{"formula": "ZrTaIr2", "sg": "P4/mmm", "xc": "DFT-PBE", "shear modulus [GPa]": 71, "Young's modulus [GPa]": 192}
{"formula": "MAX-phase Ti₂GaC", "xc": "DFT (r2SCAN)", "energy of formation [eV per atom]": -0.84}